Calculated properties

Crystal, Symmetry, System, Functional, Result, observed
orthorhombic LiGaSSe(100) slab, Pmn21, film 9.7 angstroms in thickness, DFT (PBEsol), mean distance to the closest neighbouring atom 2.339 angstrom; geometric slab thickness excluding atomic radii 8.686 angstrom; minimum interatomic distance 2.246 angstrom, -
alpha-silicon nitride, P31c, "neutral nitrogen monovacancy (VN) (site 4 of 4), 28-atom cell, N-rich growth conditions", DFT (PBE), formation enthalpy 5.72 eV, -
cubic ordered Cs0.25Rb0.75H, Pm-3m, "neutral hydrogen monovacancy (VH) (next to 2 Cs and 4 Rb), 32 atoms/cell", DFT (PBEsol), mean outward NN displacement Δr around the defect 0.111 angstrom; maximum host-atom displacement 0.136 angstrom, -
hexagonal ordered Si0.5Sn0.5(0001) slab, P-6m2, "d_slab = 7.0 Å, hydrogen termination", HSE06@PBE, theoretical band gap 1.05 eV, -
monoclinic K2La2Si3CO12, Pm, -, DFT (PBEsol), E_form -2.51 eV/atom, -
dhcp silver(0001) slab, -, film 7.0 angstroms in thickness, PET-OMat-S (machine-learned potential), specific surface energy 0.72 J/m², Ag (Fm-3m): mean surface energy = 1.12 J/m² (polycrystal)
ZrTiSiGe, Pm, "Al substituting for Si (next to 2 Ge, 4 Ti and 3 Zr), 25% Al", DFT (PBEsol), N(E) within ~0.4 eV of EF 0.419 states/eV per atom, -
trigonal Cd3Hg3S3TeSe2, P31m, -, DFT (PBEsol), E_form -0.33 eV/atom, -